- BaCuGa (P4/nmm, No. 129): HSE (remark: doubtful: it includes the strain energy of another functional's geometry) formation energy -0.23 eV per atom
- MoSSe (Cm, No. 8), (100) biaxial strain, ε = +2.25%: OFR2 calculated smallest direct gap 1.125 eV